* PdPtIn [C2/m]: r²SCAN states at the Fermi level 0.29 per eV per atom
* LaMgAu4In2 [R-3m]: r²SCAN states at the Fermi level 0.36 per eV per atom
* Y<sub>3</sub>Zr<sub>2</sub>N<sub>4</sub> [P-3m1]: r2SCAN+rVV10 states at the Fermi level 0.22 per eV per atom
* Y<sub>5</sub>BiSe<sub>5</sub> [C2/m]: r2SCAN+rVV10 states at the Fermi level 0.31 per eV per atom
* CaAg<sub>8</sub>Al<sub>4</sub> [I4/mmm]: r²SCAN states at the Fermi level 0.26 per eV per atom
* Y<sub>2</sub>Rh<sub>5</sub>Ga<sub>2</sub>Bi [P4/mbm]: r²SCAN states at the Fermi level 0.24 per eV per atom
* La<sub>6</sub>Cu<sub>2</sub>Al [Immm]: r²SCAN states at the Fermi level 1.22 per eV per atom
* Ca2Mg2Zn [Cmc21]: r²SCAN states at the Fermi level 0.58 per eV per atom
* Ni<sub>2</sub>AuIn [I-4m2]: r²SCAN states at the Fermi level 0.50 per eV per atom
* CaPdSi<sub>3</sub> [I4mm]: r²SCAN states at the Fermi level 0.29 per eV per atom
* C<sub>18</sub>H<sub>8</sub>N<sub>5</sub>S<sub>2</sub> [P2<sub>1</sub>/m]: r2SCAN+rVV10 states at the Fermi level 0.12 per eV per atom
* Sr<sub>11</sub>CaSb<sub>9</sub> [Iba2]: r2SCAN+rVV10 states at the Fermi level 0.35 per eV per atom